DFT results

Compound & Case & Method & Remark & Result \\
\hline
a shorted capacitor of wurtzite Al0.67Sc0.33N (0001) between Mo(110) electrodes & 8 cation planes thick, ordered alloy with zigzag chains of the rarer cation, bcc Mo strained to fit the film, abrupt single-domain model, with Sc in place of all the outermost cations at its top interface, polarized toward the top interface, at the interface that the polarization points away from & r2SCAN+rVV10 & not checked against measurements & interlayer spacing between the last cation layer of the film and the first electrode layer 2.56 Å; buckling of the first electrode layer 0.29 Å; net charge of the nearer electrode half by Bader partitioning, normalised to interface area 3.54 e/nm²; mean QTAIM charge of the outermost N atoms in the film -2.01 e; maximum height of the film's N atoms above its outermost cation plane 0.88 Å \\
short-circuited W(110)/ZrO$_2$(001)/W(110) capacitor with a polar Pca2_1 film & 8 cation planes thick, bcc W strained to fit the film, abrupt single-domain model, polarization counted from cubic fluorite, with 1/2 O removed and 1/2 F added for each outermost cation at its top interface, polarized toward the top interface, at the interface that the polarization points away from & r2SCAN+rVV10 & not checked against measurements & interlayer spacing between the last cation layer of the film and the first electrode layer 2.78 Å; buckling of the first electrode layer 0.23 Å; net charge of the nearer electrode half by Bader partitioning, normalised to interface area 3.03 e/nm²; mean QTAIM charge of the outermost O atoms in the film -1.26 e; maximum height of the film's O atoms above its outermost cation plane 1.39 Å \\
shorted Hf$_{0.5}$Zr$_{0.5}$O$_2$-based FeCAP (Pca21 phase, (111) orientation) with Pt(111) electrodes & 10 cation planes, ordered alloy, fcc Pt strained to fit the film, single-domain abrupt model, P vs cubic fluorite, at the interface the polarization faces & r2SCAN+rVV10 & not checked against measurements; an electrode reconstructed & interlayer spacing between the last cation layer of the film and the first electrode layer 2.77 Å; buckling of the first electrode layer 0.32 Å; net charge of the nearer electrode half by Bader partitioning, normalised to interface area -1.66 e/nm²; mean QTAIM charge of the outermost O atoms in the film -1.23 e; maximum height of the film's O atoms above its outermost cation plane 0.82 Å \\
a shorted capacitor of tetragonal (P4mm) PbTiO3 (001) between Au(001) electrodes & 17 cation planes thick, ending in TiO2, fcc Au strained to fit the film, abrupt single-domain model, at the interface that the polarization points away from & r2SCAN+rVV10 & not checked against measurements; the electrode is strained by up to 5.7% & interlayer spacing between the last cation layer of the film and the first electrode layer 2.56 Å; buckling of the first electrode layer 0.00 Å; net charge of the nearer electrode half by Bader partitioning, normalised to interface area 1.68 e/nm²; mean QTAIM charge of the outermost O atoms in the film -1.15 e; maximum height of the film's O atoms above its outermost cation plane 0.29 Å \\